Computed values

compound & theory & calculated lowest direct band-gap energy E$_{dir}$ [eV] & experiment \\
\hline
anatase (TiO$_2$) & B3LYP & 4.139 & smallest direct gap 3.5 eV (anatase) \\